With r²SCAN+rVV10, we obtain for orthorhombic Ni8GaAs2(011) surface (No. 71) (treated as non-magnetic) an E_vac − E_F of 4.70 eV.
With r²SCAN+D4, we obtain for monoclinic ZrMo7S16 (No. 8) an E_f of -1.03 eV per atom.
With DFT (r2SCAN), we obtain for tetragonal ZrTa2Al4 (No. 139) a modulus of rigidity (G) of 101 GPa and a tensile modulus of 246 GPa.
Calculations on Mg5TeSe4 (I-4m2) with r²SCAN+rVV10 yield a magnetic moment per atom of 0.00 Bohr magnetons per atom.
Experiment gives MgSiO3 (Pbcn) a bulk modulus of 112 GPa (protoenstatite, 298 K, adiabatic). Calculations on protoenstatite (magnesium metasilicate) with DFT (r2SCAN) yield a K_0 of 116 GPa.
With DFT (r2SCAN), we obtain for rhombohedral PaNi3 (No. 166) an E_f of -0.38 eV per atom.
Calculations on tetragonal LiCa2FeN2 (No. 136) with DFT (r2SCAN) yield a magnetic moment per atom of 0.00 Bohr magnetons per atom.
Calculations on tetragonal Cu2InGaS4 (No. 121) with hybrid DFT (HSE06) yield a theoretical bandgap energy of 1.43 eV.
Calculations on rhombohedral NbW8(2-1-13) surface (No. 148) with DFT (r2SCAN) yield a specific surface energy of 3.43 J m-2.
With the study of doping limits (r²SCAN+rVV10, against HSE06's band edges), we obtain for orthorhombic CuHg2InTe4 (No. 31) an n-type pinning energy below the CBM of 0.028 eV and a p-type dopability limit above the valence band edge of -0.06 eV.
Calculations on cubic TlCu3S3 (No. 223) with DFT (r2SCAN) yield an E_f of -0.33 eV per atom.
Calculations on Sc4SbTe3 (I4/mmm) with r²SCAN+rVV10 yield a density ρ of 5.65 g/cm3, a ΔE vs. competing phases of 50 meV/atom, a cohesive energy of 4.67 eV per atom and a N(E_F) of 0.58 per eV per atom.
With DFT (r2SCAN), we obtain for monoclinic Nb2VC2 (No. 12) an E_f of -0.61 eV per atom.
Calculations on monoclinic Hf2S3 (No. 12) with DFT (r2SCAN) yield a modulus of rigidity (G) of 55 GPa and a tensile modulus of 138 GPa.
When Al2SiO5 (Pnma) is measured, the bulk modulus is 170.8 GPa (sillimanite, 298 K, adiabatic, isotropic average). With DFT (r2SCAN), we obtain for sillimanite (Al2SiO5) a K_0 of 174 GPa.
Calculations on rhombohedral Sr4PtO6 (No. 167) with hybrid DFT (HSE06) yield a theoretical bandgap energy of 3.96 eV.